Computed values

formula & space group & system & theory & result \\
\hline
(02$\bar{2}$1)-oriented Ga$_2$MnO$_4$ surface & R$\bar{3}$ & - & r²SCAN+U & surface energy 1.29 J/m2 \\
FeBa$_2$S$_4$ & Pnma & neutral vacant S site (VS), under sulfur-rich conditions & r²SCAN+rVV10 & formation energy 0.89 eV \\